DFT results

r²SCAN gives Co$_6$CaP$_4$ (P-6m2) a largest spin moment within a sphere of 0.64 μB. r²SCAN predicts that Ir$_2$Rh$_5$Co$_2$ (C2/m) has a largest spin moment within a sphere of 2.06 μB.